First-principles data

Formula, Symmetry, Method, Remark, Result, expt.
AgSn₄, I4/mmm, PET-OMat-S (machine-learned potential), -, shear modulus (Hill average) 7.60 GPa; Young's modulus (Hill average) 21.66 GPa; elastic constant C11 74.32 GPa; elastic constant C12 24.65 GPa; elastic constant C13 43.42 GPa; elastic constant C33 57.21 GPa, -
CaS₂, Immm, MACE-MPA-0 (machine-learned potential), -, shear modulus (Hill average) 16.52 GPa; Young's modulus (Hill average) 44.25 GPa; Poisson's ratio (Hill average) 0.339; longitudinal speed of sound in a polycrystal 5.284 km/s; transverse speed of sound in a polycrystal 2.607 km/s; elastic Debye temperature 303.3 K, -
TiPtO₄, I4₁md, SevenNet-l3i5 (machine-learned potential), -, shear modulus (Hill average) 72.12 GPa; Young's modulus (Hill average) 195.4 GPa; elastic constant C11 403.4 GPa; elastic constant C12 44.43 GPa; elastic constant C13 190.2 GPa; elastic constant C33 406.0 GPa, -
Cs₃H₂F, P3̄m1, vdW-DF-cx, -, shear modulus (Hill average) 9.29 GPa; Young's modulus (Hill average) 22.77 GPa; elastic constant C11 25.65 GPa; elastic constant C12 6.93 GPa; elastic constant C13 9.04 GPa, -
Mg2CdZn2S5, I-4m2, PET-OMAD-S (machine-learned potential), -, shear modulus (Hill average) 22.05 GPa; Young's modulus (Hill average) 59.34 GPa; elastic constant C11 101.5 GPa; elastic constant C12 34.74 GPa; elastic constant C13 55.33 GPa; elastic constant C33 83.77 GPa, -
ZnSnSSe, Cm, r2SCAN, -, shear modulus (Hill average) 7.00 GPa; Young's modulus (Hill average) 16.34 GPa; Poisson's ratio (Hill average) 0.167; longitudinal speed of sound in a polycrystal 2.056 km/s; transverse speed of sound in a polycrystal 1.300 km/s, -
Mn₆AlGaN₂, Fm3̄m, HSE06, doubtful, shear modulus (Hill average) 62.13 GPa; Young's modulus (Hill average) 71.62 GPa; elastic constant C11 88.25 GPa; elastic constant C12 -24.74 GPa; elastic constant C44 66.20 GPa; Poisson's ratio (Hill average) -0.424, -
PbAg₂S₂, P3̄m1, PET-MAD-S 1.6 (machine-learned potential), -, shear modulus (Hill average) 15.67 GPa; Young's modulus (Hill average) 43.25 GPa; elastic constant C11 80.24 GPa; elastic constant C12 49.68 GPa; elastic constant C13 49.75 GPa; elastic constant C33 81.83 GPa, -
cubic perovskite BaNbO₃, -, PET-OMAD-S (machine-learned potential), -, shear modulus (Hill average) 91.13 GPa; Young's modulus (Hill average) 233.5 GPa; elastic constant C11 336.8 GPa; elastic constant C12 98.55 GPa; elastic constant C44 76.10 GPa; Poisson's ratio (Hill average) 0.281, -
Cs2RbIr3S6, Cm, PBEsol, -, shear modulus (Hill average) 41.30 GPa; Young's modulus (Hill average) 105.1 GPa; highest zone-centre vibration of the computed cell 374.4 cm⁻¹; energy of mixing from CsIrS2 and RbIrS2 in the R3m structure 3.122 meV/atom; Poisson's ratio (Hill average) 0.273; longitudinal speed of sound in a polycrystal 4.273 km/s, -
SiC, I2₁2₁2₁, PBEsol, -, shear modulus (Hill average) 116.9 GPa; Young's modulus (Hill average) 291.5 GPa; Poisson's ratio (Hill average) 0.247; Vickers hardness (empirical estimate) 17.65 GPa; longitudinal speed of sound in a polycrystal 10.64 km/s; transverse speed of sound in a polycrystal 6.172 km/s, "SiC (P63mc): transverse speed of sound 7.64 km/s (ceramic, pressureless sintered Enhanced Hexoloy, residual porosity, density 3.156 g/cm3, ultrasonic); SiC (phase not stated): shear modulus 181 GPa (sublimed, 3.157 g/cm3), Young's modulus 440 GPa (ceramic, fully dense), longitudinal speed of sound 12099 m/s (ceramic); SiC (α, P63mc): Poisson's ratio 0.19 (ceramic), Vickers hardness 24 GPa (298 K, approximate value, micro Vickers indentation)"
RbNaLiP, R3m, PBEsol, -, shear modulus (Hill average) 9.69 GPa; Young's modulus (Hill average) 24.46 GPa; elastic constant C11 47.44 GPa; elastic constant C12 10.91 GPa; elastic constant C13 6.00 GPa; elastic constant C33 23.47 GPa, -
Sr₂ZnO₂Cl₂, I4/mmm, SevenNet-l3i5 (machine-learned potential), -, shear modulus (Hill average) 29.59 GPa; Young's modulus (Hill average) 75.17 GPa; elastic constant C11 113.5 GPa; elastic constant C12 72.57 GPa; elastic constant C13 28.02 GPa; elastic constant C33 58.25 GPa, -
CaTlInBr₂Cl₂, Cm, PET-OMAD-S (machine-learned potential), -, shear modulus (Hill average) 7.03 GPa; Young's modulus (Hill average) 17.55 GPa; highest zone-centre vibration of the computed cell 230.4 cm⁻¹; energy of mixing from CaTlInBr4 and CaTlInCl4 in the Cm structure 2.363 meV/atom; Poisson's ratio (Hill average) 0.249; longitudinal speed of sound in a polycrystal 2.161 km/s, -
MgRhZn, Amm2, PET-OMAD-S (machine-learned potential), -, shear modulus (Hill average) 52.63 GPa; Young's modulus (Hill average) 137.3 GPa; Poisson's ratio (Hill average) 0.304; longitudinal speed of sound in a polycrystal 5.031 km/s; transverse speed of sound in a polycrystal 2.668 km/s; elastic Debye temperature 364.8 K, -
ordered CdBr₀.₇₅Cl₁.₂₅, Pm, rVV10, -, shear modulus (Hill average) 10.23 GPa; Young's modulus (Hill average) 26.80 GPa; highest zone-centre vibration of the computed cell 218.2 cm⁻¹; energy of mixing from CdBr2 and CdCl2 in the R-3m structure 3.232 meV/atom; Poisson's ratio (Hill average) 0.310, -
PdCuIn4, P4/mmm, PBEsol, -, shear modulus (Hill average) 30.51 GPa; Young's modulus (Hill average) 81.31 GPa; elastic constant C11 116.4 GPa; elastic constant C12 62.80 GPa; elastic constant C13 61.86 GPa; elastic constant C33 123.0 GPa, -
YScCu₂O₂Te₂, P4mm, SevenNet-0+D3(BJ) (machine-learned potential), -, shear modulus (Hill average) 28.13 GPa; Young's modulus (Hill average) 75.66 GPa; elastic constant C11 134.9 GPa; elastic constant C12 63.96 GPa; elastic constant C13 58.24 GPa; elastic constant C33 107.9 GPa, -
MgBeCd₄Se₂Te₄, C2, PET-OMAD-S+D3(BJ) (machine-learned potential), -, shear modulus (Hill average) 15.02 GPa; Young's modulus (Hill average) 40.94 GPa; highest zone-centre vibration of the computed cell 454.1 cm⁻¹; energy of mixing from BeCd2SeTe2 and MgCd2SeTe2 in the Imm2 structure -12.21 meV/atom; Poisson's ratio (Hill average) 0.362; longitudinal speed of sound in a polycrystal 3.527 km/s, -
Fr2Na3I2Cl3, Cm, r2SCAN, -, shear modulus (Hill average) 6.03 GPa; Young's modulus (Hill average) 15.86 GPa; highest zone-centre vibration of the computed cell 215.2 cm⁻¹; energy of mixing from Fr2Na3I5 and Fr2Na3Cl5 in the C2/m structure 12.92 meV/atom; Poisson's ratio (Hill average) 0.314; longitudinal speed of sound in a polycrystal 2.381 km/s, -
CsGaSe₂, C2/c, PET-OMAD-S (machine-learned potential), -, shear modulus (Hill average) 7.53 GPa; Young's modulus (Hill average) 19.00 GPa; Poisson's ratio (Hill average) 0.262; longitudinal speed of sound in a polycrystal 2.275 km/s; transverse speed of sound in a polycrystal 1.292 km/s; elastic Debye temperature 133.1 K, -
HfTi₂SiC₄, P3m1, PET-OMat-S (machine-learned potential), -, shear modulus (Hill average) 47.96 GPa; Young's modulus (Hill average) 130.6 GPa; elastic constant C11 242.1 GPa; elastic constant C12 120.3 GPa; elastic constant C13 130.4 GPa; elastic constant C33 182.3 GPa, -
ZnHfO₃, R3c, SevenNet-l3i5 (machine-learned potential), -, shear modulus (Hill average) 72.43 GPa; Young's modulus (Hill average) 186.6 GPa; elastic constant C11 267.4 GPa; elastic constant C12 111.5 GPa; elastic constant C13 92.79 GPa; elastic constant C33 205.2 GPa, -
HfZrGe₂O₈, I4̄, PBEsol, -, shear modulus (Hill average) 93.65 GPa; Young's modulus (Hill average) 247.0 GPa; elastic constant C11 415.2 GPa; elastic constant C12 175.7 GPa; elastic constant C13 138.6 GPa, -